Computed values

trigonal Ga2PAs [P3m1], +1.6% strain along [0001], no Poisson relaxation
functional: GFN1-xTB (tight binding)
energy relative to the unstrained cell: 2.385 meV/atom
uniaxial stress, positive in tension: 2.017 GPa

cubic BaF2 [Fm-3m], (110) biaxial strain, ε = -3%
functional: DFT-PBE
remark: doubtful
energy relative to the unstrained cell: 12.02 meV/atom

Si2C3 [I-4m2], -1.2% uniaxial strain along [001]
functional: DFT (LDA)
energy relative to the unstrained cell: 1.839 meV/atom
uniaxial stress, positive in tension: -5.332 GPa

tetragonal GeSiO4 [I41md], (001) biaxial strain, ε = +0.5%
functional: CHGNet 0.3.0 (machine-learned potential)
energy relative to the unstrained cell: 0.498 meV/atom
mean in-plane stress, positive in tension: 1.800 GPa

In4As3P [P-43m], +2.25% uniaxial strain along [001]
functional: DFT-PBEsol
energy relative to the unstrained cell: 2.003 meV/atom
uniaxial stress, positive in tension: 1.129 GPa

orthorhombic AlNbO4 [Pbcn], (001) biaxial strain, ε = -1.2%
functional: DFT-r2SCAN
energy relative to the unstrained cell: 3.961 meV/atom
mean in-plane stress, positive in tension: -5.347 GPa

FeSn2 [Fmmm], +2% uniaxial strain along [001]
functional: SevenNet-0 (machine-learned potential)
energy relative to the unstrained cell: 1.994 meV/atom
uniaxial stress, positive in tension: 1.752 GPa

monoclinic Mg5ZnO6 [C2/m], +1.5% biaxial (010) strain at constant perpendicular cell length
functional: SevenNet-l3i5 (machine-learned potential)
energy relative to the unstrained cell: 4.858 meV/atom
mean in-plane stress, positive in tension: 5.210 GPa

rhombohedral Li4CaMgSi2 [R3m], (0001) biaxial strain, ε = +2%
functional: DFT-PBEsol
energy relative to the unstrained cell: -0.359 meV/atom
mean in-plane stress, positive in tension: -0.131 GPa

alpha-quartz SiO2 [P3221], -1% biaxial strain in the (0001) plane
functional: BKS (force field)
energy relative to the unstrained cell: 0.755 meV/atom
mean in-plane stress, positive in tension: -0.969 GPa

rhombohedral HfNbCN [R3m], (0001) biaxial strain, ε = +3%
functional: PET-MAD-S 1.6 (machine-learned potential)
energy relative to the unstrained cell: 26.81 meV/atom
mean in-plane stress, positive in tension: 12.17 GPa

4H-ZnS [P63mc], -0.75% biaxial strain in the (0001) plane
functional: DFT-PBE
energy relative to the unstrained cell: 1.322 meV/atom
mean in-plane stress, positive in tension: -1.129 GPa